Simulation summary

Within WC, Mg2Au3Ag3Hg (Cm) (remark: doubtful: it includes the strain energy of another functional's geometry) is found to have an energy of mixing from Mg2Au3Ag4 and Mg2Au3Hg4 in the C2/m structure of -29.23 meV/atom.